Formula & Symmetry & Case & Theory & Calculated electronic band gap [eV] \\
\hline
orthorhombic Ti$_{3}$Sn & - & biaxially strained by -4.5% in the (001) plane & HSE06 hybrid DFT & 0.00 \\
VAg$_{3}$ & Pm$\bar{3}$m, #221 & - & DFT (PBEsol) & 0.00 \\
Fe$_{2}$Pt$_{6}$CuAg & Cm, #8 & - & rSCAN & 0.00 \\
Rb$_{2}$PbCd$_{2}$Se$_{4}$ & C2/m, #12 & - & HSE06 hybrid DFT & 2.04 \\
PX-phase PbTiO$_{3}$ & - & - & mBJ & 2.87 \\
NbMoNi$_{3}$Al$_{3}$ & Pmm2, #25 & - & vdW-DF-C09 & 0.00 \\
W$_{2}$Mo$_{4}$AlGa & P$\bar{1}$, #2 & Pmmm ordering & r2SCAN meta-GGA & 0.00 \\
CsNiRhCl$_{6}$ & P$\bar{3}$1m, #162 & strained +1.5% in shear between [11$\bar{2}$0] and [1$\bar{1}$00] & DFT (PBEsol) & 0.00 \\
In$_{2}$SbSe & R$\bar{3}$m, #166 & - & DFT (PBEsol) & 0.00 \\
Cd$_{6}$TiO$_{8}$ & Fm$\bar{3}$m, #225 & at a pressure of 4 GPa & r2SCAN meta-GGA & 0.85 \\
GaSc$_{3}$N$_{3}$As & P3m1, #156 & - & DFT (PBEsol) & 0.00 \\
NaLu$_{2}$NbO$_{6}$ & R3, #146 & R3 chemical order, 100% hetero-pairs & r2SCAN meta-GGA & 4.18 \\